{"compound": "InGaZnO₄ (amorphous, low density, 5.24 g/cm³)", "system": "Ga atom (bonded to 4 O; 2.97 Å from the defect) at an O vacancy holding one H (charge -1; as H on metal; the missing O was bonded to 2 In and 2 Zn; nearest metals Zn at 2.1 Å, In at 2.2 Å, In at 2.3 Å, Zn at 2.3 Å and Ga at 3.4 Å)", "method": "r²SCAN", "remark": "not checked against measurements; a learned potential made the glass; it may ionize in a larger cell; metals trap two of the electrons, and in HSE06 such forms are almost never as stable as charge +1; without the cell's charged background, about 0.2 eV higher per unit of positive charge; with the core hole its sign may differ", "initial-state Ga 1s binding energy relative to the average for gallium in the defect-free film [eV]": 0.06, "change in the atom's initial-state Ga 1s binding energy on introducing the defect [eV]": 0.09}
{"compound": "amorphous oxide with a metal composition of In:Ga:Zn = 1:3:2", "system": "Ga atom (with a share of the trapped electrons; neighbours O at 1.87, 1.98 and 1.99 Å; nearest metal Ga at 2.53 Å; 1.4 Å from the defect) at an O vacancy (charge 0; the missing O was bonded to 3 Ga; nearest metals Ga at 1.4 Å, Ga at 1.6 Å, Ga at 3.3 Å, Zn at 3.3 Å and Zn at 3.3 Å)", "method": "r²SCAN", "remark": "not checked against measurements; a learned potential made the glass; with the core hole its sign may differ", "initial-state Ga 1s binding energy relative to the average for gallium in the defect-free film [eV]": 0.13, "change in the atom's initial-state Ga 1s binding energy on introducing the defect [eV]": -0.20}
{"compound": "amorphous In-Ga oxide (In:Ga = 1:1)", "system": "Ga atom (bonded to 4 O; 2.35 Å from the defect) at an O vacancy (charge +2; the missing O was bonded to 1 In and 2 Ga; nearest metals Ga at 2.3 Å, Ga at 2.3 Å, Ga at 2.6 Å, Ga at 2.8 Å and In at 3.1 Å)", "method": "r²SCAN", "remark": "not checked against measurements; a learned potential made the glass; without the cell's charged background, about 0.2 eV higher per unit of positive charge; with the core hole its sign may differ", "initial-state Ga 1s binding energy relative to the average for gallium in the defect-free film [eV]": 0.07, "change in the atom's initial-state Ga 1s binding energy on introducing the defect [eV]": 0.17}
{"compound": "amorphous Ga-Zn mixed oxide with a molar Ga-to-Zn ratio of 5:1", "system": "Ga atom (bonded to 5 O; 3.20 Å from the defect) at interstitial H (charge -1; as H on metal; nearest metals Zn at 1.7 Å, Ga at 1.7 Å, Zn at 3.1 Å, Ga at 3.2 Å and Zn at 3.2 Å)", "method": "r²SCAN", "remark": "not checked against measurements; a learned potential made the glass; usually not the lowest form at this charge; includes a lasting rearrangement of the glass; without the cell's charged background, about 0.2 eV higher per unit of positive charge; with the core hole its sign may differ", "initial-state Ga 1s binding energy relative to the average for gallium in the defect-free film [eV]": -0.28, "change in the atom's initial-state Ga 1s binding energy on introducing the defect [eV]": -0.37}
{"compound": "amorphous oxide with a metal composition of In:Ga:Zn = 1:2:1", "system": "Ga atom (bonded to 4 O; 2.63 Å from the defect) at interstitial H (charge -1; as a hydroxyl; nearest metals Ga at 2.3 Å, In at 2.5 Å, Ga at 2.6 Å, In at 2.8 Å and Ga at 2.9 Å)", "method": "r²SCAN", "remark": "not checked against measurements; a learned potential made the glass; it may ionize in a larger cell; metals trap two of the electrons, and in HSE06 such forms are almost never as stable as charge +1; includes a lasting rearrangement of the glass; without the cell's charged background, about 0.2 eV higher per unit of positive charge; with the core hole its sign may differ", "initial-state Ga 1s binding energy relative to the average for gallium in the defect-free film [eV]": -0.10, "change in the atom's initial-state Ga 1s binding energy on introducing the defect [eV]": 0.00}
{"compound": "Ga₂O₃ in the amorphous phase", "system": "Ga atom (bonded to 4 O; 3.28 Å from the defect) at an O vacancy holding one H (charge -1; as H on metal; the missing O was bonded to 3 Ga; nearest metals Ga at 1.1 Å, Ga at 1.6 Å, Ga at 2.5 Å, Ga at 3.1 Å and Ga at 3.4 Å)", "method": "r²SCAN", "remark": "not checked against measurements; a learned potential made the glass; metals trap two of the electrons, and in HSE06 such forms are almost never as stable as charge +1; without the cell's charged background, about 0.2 eV higher per unit of positive charge; with the core hole its sign may differ", "initial-state Ga 1s binding energy relative to the average for gallium in the defect-free film [eV]": 0.03, "change in the atom's initial-state Ga 1s binding energy on introducing the defect [eV]": 0.13}
{"compound": "amorphous oxide with a metal composition of In:Ga:Zn = 1:4:1", "system": "Ga atom (bonded to 4 O; 3.04 Å from the defect) at interstitial H (charge +1; as a hydroxyl; nearest metals In at 2.5 Å, In at 2.7 Å, Ga at 3.0 Å, In at 3.2 Å and In at 3.3 Å)", "method": "r²SCAN", "remark": "not checked against measurements; a learned potential made the glass; without the cell's charged background, about 0.2 eV higher per unit of positive charge; with the core hole its sign may differ", "initial-state Ga 1s binding energy relative to the average for gallium in the defect-free film [eV]": -0.20, "change in the atom's initial-state Ga 1s binding energy on introducing the defect [eV]": 0.09}
{"compound": "amorphous oxide with a metal composition of In:Ga:Zn = 1:1:4", "system": "Ga atom (bonded to 4 O; 2.48 Å from the defect) at interstitial H (charge +1; as a hydroxyl; nearest metals Zn at 2.3 Å, Ga at 2.5 Å, Zn at 2.5 Å, In at 2.6 Å and Zn at 2.9 Å)", "method": "r²SCAN", "remark": "not checked against measurements; a learned potential made the glass; includes a lasting rearrangement of the glass; without the cell's charged background, about 0.2 eV higher per unit of positive charge; with the core hole its sign may differ", "initial-state Ga 1s binding energy relative to the average for gallium in the defect-free film [eV]": 0.17, "change in the atom's initial-state Ga 1s binding energy on introducing the defect [eV]": 0.14}